Calculated properties

formula  symmetry  measured  functional  remark  net magnetic moment [μB per atom]
TiFe2O4  Imma  TiFe2O4 (ulvöspinel, Fd-3m): saturation moment per atom = 0.029 μB (in a saturating field, approximate; weak net moment of a nominal antiferromagnet)  HSE06+D3  D3 may have made this false  0.00